Computed values

Calculations on trigonal O6SnSrTe (No. 149) with HSE yield a calculated band gap of 4.69 eV. Calculations on monoclinic magnesium titanium molybdenum selenide (MgTiMoSe4) (No. 8) with HSE yield a calculated band gap of 0.00 eV. With G0W0 with spin-orbit coupling, we obtain for ZnAlAsSe (Pmn21) a calculated band gap of 2.81 eV. With HSE, we obtain for Cs4V2O7 (C2/m) a calculated band gap of 5.15 eV.